formula & system & functional & remark & activation barrier (largest rise from a minimum to a saddle) [eV] \\
\hline
hydroxylated monoclinic HfO$_2$($\bar{1}$11), with 2.3 terminal OH and 2.3 bridging OH per nm² & reaction O-H* + SiH2(NHtBu)2 → O-SiH2(NHtBu)* + tBuNH2 (first ligand exchange), in-plane supercell area of 1.31 nm² & HSE06-D3(BJ)//r²SCAN+rVV10 & r2SCAN+rVV10 missed its lab check on barriers; a more strongly bound state lies off this path; the gas binds more strongly elsewhere, from where a barrier would be higher; the saddle may be that of another motion & 0.33 \\